Computed values

C2/c BiO2(111) on C2/c Nb2O5(111)
functional: r2SCAN+rVV10 with HSE06 band edges
valence band offset E_v(BiO2) − E_v(Nb2O5): 0.118 eV
conduction band offset E_c(BiO2) − E_c(Nb2O5): -1.68 eV

Fd-3m Si(100) on Cmcm Gd3NbO7(010)
functional: r2SCAN+rVV10 with HSE06 band edges
remark: 4f levels left out
valence band offset E_v(Si) − E_v(Gd3NbO7): 2.96 eV
conduction band offset E_c(Si) − E_c(Gd3NbO7): -0.184 eV

Fm-3m SrSe (100)/I4/mmm Ca4P2O (001) stack
functional: r2SCAN+rVV10 with HSE06 band edges
valence band offset E_v(SrSe) − E_v(Ca4P2O): -0.857 eV
conduction band offset E_c(SrSe) − E_c(Ca4P2O): 0.0468 eV

Pnma YAlO3 (110)/P21/c La2Si2O7 (001) stack
functional: r2SCAN+rVV10 with HSE06 band edges
valence band offset E_v(YAlO3) − E_v(La2Si2O7): 0.358 eV
conduction band offset E_c(YAlO3) − E_c(La2Si2O7): 0.766 eV

P63/mmc BN (0001)/P212121 GeF2 (101) stack
functional: r2SCAN+rVV10 with HSE06 band edges
valence band offset E_v(BN) − E_v(GeF2): 0.0395 eV
conduction band offset E_c(BN) − E_c(GeF2): 0.415 eV

Pnma MoO3 (100)/C2/c Ta2O5 (110) stack
functional: r2SCAN+rVV10 with HSE06 band edges
valence band offset E_v(MoO3) − E_v(Ta2O5): -2.15 eV
conduction band offset E_c(MoO3) − E_c(Ta2O5): -3.63 eV

F-43m GaP (110)/I-42d CaGeN2 (110) stack, coincidence cell 2
functional: r2SCAN+rVV10 with HSE06 band edges
valence band offset E_v(GaP) − E_v(CaGeN2): 0.869 eV
conduction band offset E_c(GaP) − E_c(CaGeN2): -0.928 eV

F-43m CuI (110)/Pbam Ca2SnO4 (010) stack
functional: r2SCAN+rVV10 with HSE06 band edges
valence band offset E_v(CuI) − E_v(Ca2SnO4): 2.42 eV
conduction band offset E_c(CuI) − E_c(Ca2SnO4): 0.497 eV

F-43m CdSe (110)/Pnnm RuSb2 (010) stack
functional: r2SCAN+rVV10 with HSE06 band edges
valence band offset E_v(CdSe) − E_v(RuSb2): -0.662 eV
conduction band offset E_c(CdSe) − E_c(RuSb2): 0.207 eV

Fm-3m SrF2 (111)/R-3m RbHoO2 (0001) stack
functional: r2SCAN+rVV10 with HSE06 band edges
remark: 4f levels left out
valence band offset E_v(SrF2) − E_v(RbHoO2): -7.22 eV
conduction band offset E_c(SrF2) − E_c(RbHoO2): -3.21 eV

Fm-3m K2SiF6 (111)/P42/mnm SnO2 (101) stack
functional: r2SCAN+rVV10 with HSE06 band edges
valence band offset E_v(K2SiF6) − E_v(SnO2): -1.24 eV
conduction band offset E_c(K2SiF6) − E_c(SnO2): 6.11 eV

Pbcm PbO (100)/R-3c LaAlO3 (0001) stack
functional: r2SCAN+rVV10 with HSE06 band edges
valence band offset E_v(PbO) − E_v(LaAlO3): 1.67 eV
conduction band offset E_c(PbO) − E_c(LaAlO3): -0.673 eV